DFT results

## TiAg4Te4 (space group No. 121)
HSE06 results
median energy of optical excitations: 4.145 eV

## Na6S2O9 (space group No. 139)
PBEsol results
median energy of optical excitations: 11.07 eV